First-principles data

Task: estimate the r2SCAN+rVV10 result for the Sc-Au-Tl compound Sc2Au2Tl [P4/mbm].
Answer: magnetization M 0.0 μ_B/atom

Task: estimate the r2SCAN+rVV10 result for SC16 GaAs [Pa-3].
Answer: magnetization M 0.0 μ_B/atom